Calculated properties

Task: estimate the PBE0-D3(BJ)/SMD//B3LYP-D4 result for the aqueous cleavage of the Si-O bond of Si(OH)3-OAl(OH)3⁻ (a cluster model of a silicate of Al) by acid hydrolysis with H3O⁺ (3 further explicit waters, etchant at 1 mol/L, associative path) (remark: this method missed its lab check; includes the metal's uptake of water; the metal may hold too few waters; forms with a further bridge, which can be much lower, were left out).
Answer: Gibbs energy of the intermediate relative to the separated reactants (adduct, 25 °C) 46.0 kJ/mol, Gibbs energy of the second transition state relative to the separated reactants (Si-O breaks and 2 H transfers, 25 °C) 56.1 kJ/mol and Gibbs energy of the product complex relative to the separated reactants (25 °C) -0.2 kJ/mol

Q: What does r²SCAN-D4/SMD//B3LYP-D4 give for the reaction of H$_{3}$PO$_{4}$(aq) with the low-k SiOCH model cluster Si(OSiH$_{3}$)$_{2}$(CH$_{3}$)-OSiH$_{3}$ that cleaves the Si–O bond (associative attack at 1 molar etchant, with 3 more water molecules included explicitly) (remark: this method missed its lab check)?
A: The Gibbs energy of the intermediate relative to the separated reactants (adduct, 25 °C) is 75.1 kJ/mol.